Simulation summary

Q: What does revPBE give for W4Mo3N7 (P-6m2) (P-6m2 order with 14% unlike pairs) (remark: doubtful: it includes the strain energy of another functional's geometry)?
A: The energy measured from that of the P-6m2 ordering with an unlike-pair fraction of 21% is 4.297 meV atom⁻¹.